## TaNaI6 (C2/m)
HSE06+D3 results
calculated direct band gap: 1.889 eV

## cubic BaTiO3 (Pm-3m), -1.6% biaxial strain in the (001) plane
LDA results
calculated direct band gap: 1.820 eV
measured: unstrained BaTiO3 (Pm-3m): band gap 3.41 eV (thermal gap from high-temperature equilibrium conductivity (above 600 C), conductivity minimum vs PO2)